DFT results

[r2SCAN+rVV10] CuAlS2 (Pmc21): crystal density = 3.53 g/cm^3, decomposition energy ΔEd (compound minus competing phases) = 13 meV/atom, energy of cohesion = 4.46 eV per atom [experimental value: CuAlS2 (chalcopyrite, I-42d): density = 3.47 g/cm³]
[r2SCAN+U] Cu2MoO4 (I-43d): crystal density = 3.42 g/cm^3, decomposition energy ΔEd (compound minus competing phases) = 115 meV/atom